When the BaTiO3/CaTiO3 heterojunction (substrate: AgTa0.25Nb0.75O3(001)) is calculated with a dielectric-dependent hybrid + spin-orbit coupling (remark: this method failed a lab check: barrier for electrons), the CBO (CaTiO3 − BaTiO3) is 0.405 eV.